crystal	case	method	remark	reacting H–C bond distance at the saddle point [Å]	reacting Al–O bond distance at the saddle point [Å]	reacting O–H bond distance at the saddle point [Å]	reacting Al–C bond distance at the saddle point [Å]
methylated amorphous SiO2 (a model of SiOCH), with 2.8 Si-CH3 and 1.4 OH per nm²	reaction O-H* + AlHMe2 → O-AlHMe* + CH4 (AlHMe2 = hydridodimethylaluminium) at a full inhibitor layer of (dimethylamino)trimethylsilane (bound by SiMe3(NMe2) + H* → SiC3H9* + C2H7N; 0.7 per nm²), 1.45 nm² cell	r2SCAN+rVV10	one patch of a glass that a learned potential made; the slab may have a lower form	1.55	1.94	1.16	2.07